Simulation summary

Calculations on the PrPt3B (111) surface in P4mm, No. 99 with learned potential, on a structure that it relaxed and DFT didn't yield a MLIP adsorption energy E_ads of C at the MLIP-relaxed geometry of 2.28 eV, an energy of adsorption of CH3 from a machine-learning force field (MLFF) at the MLFF-relaxed geometry of 0.46 eV and a difference in adsorption energies (C minus CH3) from geometry optimisation with a machine-learned force field of 1.83 eV.